Compound; Space group; System; Theory; Remark; Result
InMgYS4; No. 74; Al_Mg; HSE06; further charges may be stable; "(+/0) defect level above the top of the valence band 1.70 eV; (+/0) defect level below the bottom of the conduction band 0.02 eV"
MgCuAs; P4/nmm; Cu vacancy, in the growth that favours it most; r2SCAN with HSE06 band edges; Its formation energy is below zero at every Fermi level, so either the crystal takes up this defect in bulk, or a competing phase that would limit it isn't listed; "charge-state 0 formation energy (EF at the VB maximum) -0.25 eV; charge-state -1 formation energy (EF at the VB maximum) -0.25 eV"
stannite-type SnZnCu2S4(101) slab; -; terminated by a half-occupied layer of Zn over S, from the bulk band edges; HSE06; -; CBM depth below vacuum 4.54 eV
B2 CoFe; No. 221; dilute limit of Ge doping; r2SCAN; it replaces Fe; "enthalpy of solution at saturation 0.08 eV; volume change of the host lattice 1.2 Å³ per solute atom"